| compound | case | method | remark | infrared intensity (per cell, field normal to the surface) [km/mol] |
|---|---|---|---|---|
| (101)-oriented alpha-cristobalite SiO2 with 4.9 Q3 Si-OH surface sites per nm² | band of the antisymmetric Si-O stretch of O bonded to C and Si (mixed with the O-C stretch of CH3 bonded to O; one mode per cell) at the reacting site after the step O-H* + SiPh(OMe)3 → O-SiPh(OMe)2* + MeOH, cell covering 1.6 square nanometres | r2SCAN+rVV10 | not checked against measurements; the product may have lower forms | 0.9 |